Within PBEsol, Ta substituting for Sr in SrGa2 (P6/mmm) (1 in 8) (remark: doubtful) is found to have a substitutional energy of 3.36 eV.
the (100) orthorhombic PtPdSi₂ surface (Pmn2₁, no. 31) (5.3 Å film) was studied in PBEsol, where its average nearest-neighbor distance equals 2.382 Å, its distance between the top and bottom atomic planes of the slab equals 3.372 Å and its shortest nearest-neighbor distance equals 2.362 Å.
the (101̄1) rhombohedral GeSb₂Se₂Te₂ surface (R3̄m, no. 166) (7.1 Å film) was studied in r2SCAN, where its surface formation energy equals 0.14 J m⁻².
In the lab, CrSi2 (P6222) shows a work function of 3.7 eV. the (0001) C40 CrSi₂ surface (4.2 Å film) was studied in PBEsol (remark: doubtful), where its work function equals 4.51 eV.